Computed values

GGA-PBE predicts that Ca<sub>2</sub>Si<sub>3</sub>C (R32) has a formation energy of -0.11 eV per atom. MACE-MPA-0 (machine-learned potential) predicts that the sodium bismuth sulfide NaBiS<sub>2</sub> (Fdd2) has a formation energy of -0.74 eV per atom. LAK predicts that the lanthanum indium carbide La<sub>3</sub>InC (Pm-3m) (remark: doubtful: it includes the strain energy of another functional's geometry) has a formation energy of -0.45 eV per atom. PET-OMAD-S (machine-learned potential) predicts that HfTi4N5 (R-3m) has a formation energy of -1.94 eV per atom. LDA gives ordered W<sub>0.5</sub>Mo<sub>0.5</sub>O<sub>3</sub> (Pmm2) a formation energy of -2.37 eV per atom. GGA-PBEsol predicts that ordered In<sub>0.5</sub>Al<sub>0.5</sub>P<sub>0.75</sub>As<sub>0.25</sub> (Pm) has a formation energy of -0.34 eV per atom. PBE+D3 gives the zinc tin nitride ZnSnN<sub>2</sub> (P-4m2) a formation energy of 0.01 eV per atom. GGA-PBE predicts that ordered Hf<sub>0.5</sub>Ti<sub>0.5</sub>Si<sub>2</sub> (Amm2) has a formation energy of -0.56 eV per atom. GGA-PBE predicts that the titanium vanadium niobium oxide TiV<sub>2</sub>NbO<sub>8</sub> (Pmmm) has a formation energy of -2.58 eV per atom. LDA gives SbNbAs2Cl2 (P-6m2, no. 187) (remark: doubtful: it includes the strain energy of another functional's geometry) a formation energy of -0.30 eV per atom. GGA-PBE predicts that the zinc zirconium oxide ZnZrO<sub>3</sub> (R3c) has a formation energy of -2.55 eV per atom. LDA predicts that ordered CdSe<sub>0.5</sub>Te<sub>0.5</sub> (P4/mmm) (remark: doubtful: it includes the strain energy of another functional's geometry) has a formation energy of -0.29 eV per atom. GGA-PBE predicts that Pb3Zn2S3Se2 (R3m) has a formation energy of -0.47 eV per atom. GGA-PBEsol predicts that MnFe<sub>2</sub>Al intermetallic (I4/mmm) has a formation energy of -0.21 eV per atom. r2SCAN+rVV10 predicts that PbSc2B2O7 (R32) has a formation energy of -2.83 eV per atom. MACE-MPA-0+D3(BJ) (machine-learned potential) predicts that ordered SnSe<sub>1.25</sub>S<sub>0.75</sub> (Cm) has a formation energy of -0.46 eV per atom. GGA-PBE gives the cobalt nickel silicide Co<sub>2</sub>Ni<sub>3</sub>Si<sub>10</sub> (R-3m) (remark: doubtful: it includes the strain energy of another functional's geometry) a formation energy of -0.41 eV per atom. LAK gives Sn<sub>2</sub>Ge<sub>3</sub>Pb<sub>3</sub> (P3m1) a formation energy of 0.21 eV per atom. Experiment gives TiAs (P63/mmc) a formation enthalpy of -35.8 kcal/mol, or -0.776 eV/atom (298 K). SCAN predicts that the titanium arsenide TiAs (Fm-3m) (remark: doubtful: it includes the strain energy of another functional's geometry) has a formation energy of -0.91 eV per atom. GGA-PBE gives ordered Si<sub>0.5</sub>Ge<sub>2.5</sub>N<sub>4</sub> (Pm) a formation energy of -0.22 eV per atom. GGA-PBEsol predicts that Ru<sub>2</sub>FeV intermetallic (Fm-3m) has a formation energy of -0.06 eV per atom. GGA-PBE predicts that CoPt<sub>2</sub>Ni<sub>9</sub> intermetallic (Cmmm) has a formation energy of -0.04 eV per atom. GGA-PBEsol gives ZrPtSi2 (Pmc21) a formation energy of -0.66 eV per atom. GGA-PBEsol gives ordered Hf<sub>0.25</sub>Zr<sub>0.25</sub>Ti<sub>0.5</sub>O<sub>2</sub> (P-4m2) a formation energy of -3.35 eV per atom. RPBE gives the strontium indium phosphide SrIn<sub>2</sub>P<sub>2</sub> (P6<sub>3</sub>/mmc) a formation energy of -0.64 eV per atom. GGA-PBE gives In2GaAlO6 (Cm) (remark: doubtful: it includes the strain energy of another functional's geometry) a formation energy of -1.86 eV per atom. GGA-PBE gives W2SSe3 (P-3m1) (remark: doubtful: it includes the strain energy of another functional's geometry) a formation energy of -0.60 eV per atom. SevenNet-0 (machine-learned potential) gives BaSnO2 (R3m) a formation energy of -1.84 eV per atom. Experimentally, AlP (F-43m) has a formation enthalpy of -166.5 kJ/mol (single crystal, 298 K). GGA-PBE predicts that AlP (P-6m2) has a formation energy of -0.15 eV per atom. MACE-MPA-0 (machine-learned potential) gives LiCu3Al4O8 (C2) a formation energy of -2.23 eV per atom. SevenNet-l3i5 (machine-learned potential) predicts that CSiO<sub>4</sub> (F-43m) has a formation energy of -1.70 eV per atom. PET-OMat-S (machine-learned potential) predicts that YSc2Ga3N6 (Cm) has a formation energy of -0.92 eV per atom.